DFT results

Compound; Symmetry; Case; Theory; Remark; Result; experiment
Cu2NiSiO4; P2/m; -; r2SCAN+SOC; -; "largest local spin magnetic moment μ_spin 1.616 Bohr magnetons; max. abs. orbital moment on a single atom 0.078 Bohr magnetons"; -
VNbW2Te8; Imm2, orthorhombic; -; HSE06; -; largest local spin magnetic moment μ_spin 1.850 Bohr magnetons; -
SnMnNa2S4; I-4, tetragonal; +3% (001) biaxial strain, out-of-plane dimension fixed; LDA; -; largest local spin magnetic moment μ_spin 4.095 Bohr magnetons; -
GaMnGe; Fmmm, orthorhombic; -; OFR2; doubtful: the result may owe much to the strain of another method's geometry; largest local spin magnetic moment μ_spin 2.497 Bohr magnetons; GaMnGe (Cu2Sb type, P4/nmm): ordered moment 1.66 μB (for Mn, M(I) site)